Simulation summary

Crystal  Space group  System  Theory  Remark  Result  experiment
ordered Ni$_{2}$Ge$_{0.5}$Si$_{0.5}$  Pmn2$_{1}$  Si-site Bi, substitution level 1/4  AM05  -  density of states within about 0.4 eV of the Fermi energy 0.506 states/eV per atom  -
Mo$_{2}$Ta$_{2}$S$_{7}$Se  P3m1  -  LDA  doubtful  density of states within about 0.4 eV of the Fermi energy 0.340 states/eV per atom  -
AlB2-type ScB$_{2}$  -  -  TPSS  -  density of states within about 0.4 eV of the Fermi energy 0.293 states/eV per atom  -
Ba-Ga compound BaGa$_{2}$  P4/nmm  -  PBE  -  density of states within about 0.4 eV of the Fermi energy 0.311 states/eV per atom  -
ordered Hf$_{0.5}$Ti$_{0.5}$C  R-3m  neutral Hf vacancy, 28-atom supercell  PBEsol  -  density of states within about 0.4 eV of the Fermi energy 0.283 states/eV per atom  -
gadolinium antimonide GdSb  Fm-3m  Sb-site Bi, substitution level 1/16  PBEsol  -  density of states within about 0.4 eV of the Fermi energy 0.346 states/eV per atom; spin polarization near E$_{F}$ -43.00 %; net spin magnetization integrated over the cell 111.8 μ_B; maximum site-projected spin moment 6.954 μ_B  -
lanthanum palladium antimonide LaPd$_{2}$Sb$_{2}$  P4/nmm  -  PBEsol  -  density of states within about 0.4 eV of the Fermi energy 0.407 states/eV per atom  -
iridium palladium silicide IrPdSi$_{2}$  Pmm2  -  r2SCAN  -  density of states within about 0.4 eV of the Fermi energy 0.279 states/eV per atom  -
Au5Sb  R32  neutral Sb vacancy, 24-atom cell  PBEsol  -  density of states within about 0.4 eV of the Fermi energy 0.330 states/eV per atom  -
cadmium copper selenide CdCuSe$_{2}$  R3m  Se-site Cl (next to 1 Cd and 3 Cu), 25% Cl doping  PBEsol  doubtful  density of states within about 0.4 eV of the Fermi energy 0.380 states/eV per atom  -
Cu4TiP2As2  P4/mmm  neutral P vacancy (8-fold site), 36-atom cell  optB88-vdW  -  density of states within about 0.4 eV of the Fermi energy 0.431 states/eV per atom  -
tantalum vanadium nitride TaVN  P4/nmm  -  PBEsol  -  density of states within about 0.4 eV of the Fermi energy 0.484 states/eV per atom  -
Si$_{4}$Ge$_{3}$C  P-43m  -  GFN1-xTB (tight binding)  -  density of states within about 0.4 eV of the Fermi energy 0.163 states/eV per atom  -
TaWS$_{2}$Se$_{2}$  P3m1  neutral antisite Ta on the W sublattice, 24-atom supercell  PBE+rVV10L  doubtful  density of states within about 0.4 eV of the Fermi energy 0.467 states/eV per atom  -
Ba-Al compound BaAl$_{4}$  I4/mmm  Al-site Zn (5-fold site), substitution level 1/20  r2SCAN  -  density of states within about 0.4 eV of the Fermi energy 0.243 states/eV per atom  -
Hf-Fe compound HfFe$_{2}$  Fd-3m  Hf-site Zr, substitution level 1/8  r2SCAN  -  density of states within about 0.4 eV of the Fermi energy 0.475 states/eV per atom; spin polarization near E$_{F}$ -0.05 %; net spin magnetization integrated over the cell 29.35 μ_B; maximum site-projected spin moment 2.470 μ_B  -
tantalum niobium vanadium nitride TaNbVN$_{3}$  P3m1  -  PBE  -  density of states within about 0.4 eV of the Fermi energy 0.150 states/eV per atom  -
α-Co  P6$_{3}$/mmc  -  PBEsol  -  density of states within about 0.4 eV of the Fermi energy 0.962 states/eV per atom; spin polarization near E$_{F}$ -48.20 %; maximum site-projected spin moment 1.655 μ_B  ordered moment = 1.72 μB (for Co, 0 K, neutron diffraction)
TaWMo  I4mm  neutral W vacancy, 27-atom cell  PBEsol  -  density of states within about 0.4 eV of the Fermi energy 0.616 states/eV per atom  -
PtSeTe  Cm  -  PBEsol  -  density of states within about 0.4 eV of the Fermi energy 0.358 states/eV per atom  -
Ag  -  neutral O interstitial, 27-atom supercell  PBEsol  doubtful  density of states within about 0.4 eV of the Fermi energy 0.303 states/eV per atom  -
NiSiAs  F-43m  Sn substituting for Si, 1 in 8  PBEsol  -  density of states within about 0.4 eV of the Fermi energy 0.538 states/eV per atom  -
cobalt iridium silicide CoIr$_{3}$Si$_{4}$  Pm  -  LDA  -  density of states within about 0.4 eV of the Fermi energy 0.377 states/eV per atom; mixing enthalpy with respect to Pnma IrSi and Pnma CoSi 10.56 meV/atom  -
hafnium niobium aluminum carbide HfNbAlC  P-3m1  -  r2SCAN+SOC  -  density of states within about 0.4 eV of the Fermi energy 0.328 states/eV per atom  -